Computed values

crystal & case & method & remark & median site energy of the other sites relative to the most stable site [eV] \\
\hline
additional Ar atom in a-Ti$_{37}$Al$_{27}$C$_{36}$ & mean of the per-cell values & r2SCAN on a learned potential's geometries & a learned potential made the glass; too high, as those sites weren't relaxed in DFT & 3.13 \\
additional H atom in a-Ta$_{75}$Si$_{25}$ & mean of the per-cell values & r2SCAN on a learned potential's geometries & a learned potential made the glass; too high, as those sites weren't relaxed in DFT & 0.45 \\